{"formula": "Ru2NiCu", "sg": "P4/mmm", "case": "Fe(Cu) center, site fraction 1/9", "xc": "WC", "remark": "doubtful: it includes the strain energy of another functional's geometry", "substitutional energy [eV]": -0.52}